1. transition state of the gas-phase oxidative addition CuCp + SiH4 → CuH(SiH3)Cp, triplet path: ωB97X-D3(BJ) Si-H distance (breaking bond) 1.59 Å, Si-H Mayer bond order (breaking bond) 0.61, Cu-Si distance (forming bond) 2.42 Å, Cu-Si Mayer bond order (forming bond) 0.72, Cu-H distance (forming bond) 1.90 Å, Cu-H Mayer bond order (forming bond) 0.20
2. the transition state in the aqueous oxidation of the Si-H bond of Si-H at a corner of a ten-atom cage cut from silicon and capped with H, as on a (111) face (a cluster model of silicon) by H2SO5, 3 further explicit waters, etchant at 1 mol/L, its parts already together, one-step oxidation; at this point: Si-O forms, H-O forms, Si-H breaks, O-O breaks and H transfer: B3LYP-D4/C-PCM Si-H distance (bond to the leaving group) 1.589 Å, magnitude of the imaginary frequency 804 cm-1, Si-O distance (forming bond) 2.945 Å, angle between the forming bond and the bond to the leaving group 11 degrees
3. reactant complex of the gas-phase silylation MoH2Cp2 + Si2Cl6 → MoH(SiCl3)Cp2 + SiHCl3, singlet: ωB97X-D3(BJ) Si-H distance (bond that the reaction forms) 3.03 Å, Si-H Mayer bond order (bond that the reaction forms) 0.03
4. transition state of the gas-phase ligand exchange MoHCp(CO)3 + SiH2Cl2 → MoCpCl(CO)3 + SiH3Cl, singlet path: ωB97X-D3(BJ) Si-H distance (forming bond) 1.51 Å, Si-H Mayer bond order (forming bond) 0.71
5. intermediate in the aqueous oxidation of the Si-H bond of Si(OSiH3)2(SiH3)-H (a cluster model of silicon's native oxide) by H2O2 with HF, 3 further explicit waters, etchant at 1 mol/L, its parts already together, multistep oxidation; at this point: adduct: B3LYP-D4/C-PCM Si-H distance (bond to the leaving group) 1.488 Å
6. first intermediate in the aqueous oxidation of the Si-H bond of Si(SiH3)2(OH)-H (a cluster model of silicon) by H2O2 with HCl, 3 further explicit waters, etchant at 1 mol/L, its parts already together, multistep oxidation; at this point: adduct: B3LYP-D4/C-PCM Si-H distance (bond to the leaving group) 1.468 Å
7. first intermediate in the aqueous cleavage of the Si-H bond of Si(CH3)3-H (a cluster model of hydrogen-rich SiC or SiCO) by F⁻, 3 further explicit waters, etchant at 1 mol/L, associative path; at this point: adduct: B3LYP-D4/C-PCM Si-H distance (bond to the leaving group) 1.603 Å, Si-F distance (new bond) 1.993 Å, angle between the new bond and the bond to the leaving group 174 degrees
8. second transition state in the aqueous cleavage of the Si-H bond of SiH(SiH3)F-H (a cluster model of silicon) by HF2⁻, 3 further explicit waters, etchant at 1 mol/L, associative path; at this point: Si-O forms, Si-H breaks and H transfer: B3LYP-D4/C-PCM Si-H distance (bond to the leaving group) 1.834 Å, magnitude of the imaginary frequency 418 cm-1
9. first transition state in the aqueous cleavage of the Si-H bond of Si(OH)3-H by water (helped by H3PO4), 3 further explicit waters, etchant at 1 mol/L, associative path; at this point: Si-O forms: B3LYP-D4/C-PCM Si-H distance (bond to the leaving group) 1.461 Å, magnitude of the imaginary frequency 104 cm-1, Si-O distance (forming bond) 2.293 Å, angle between the forming bond and the bond to the leaving group 76 degrees
10. product complex of the gas-phase reaction MoH2Cp2 + Si(OH)3(Si(OH)3) → MoH(Si(OH)3)Cp2 + SiH(OH)3, singlet; second reactant: a molecular model of an oxygen vacancy, which is an Si-Si bond; surface modeled: silica: ωB97X-D3(BJ) Si-H distance (bond that the reaction forms) 1.47 Å, Si-H Mayer bond order (bond that the reaction forms) 0.96
11. reactant complex for gas-phase oxidative addition of SiH2Cl2 to Mo(CH2CHCHCH2)2 to give MoH(CH2CHCHCH2)2(SiHCl2), triplet: ωB97X-D3(BJ) Si-H distance (bond that the reaction breaks) 1.47 Å, Si-H Mayer bond order (bond that the reaction breaks) 0.94, Mo-Si distance (bond that the reaction forms) 3.57 Å, Mo-Si Mayer bond order (bond that the reaction forms) 0.04, Mo-H distance (bond that the reaction forms) 3.53 Å, Mo-H Mayer bond order (bond that the reaction forms) 0.00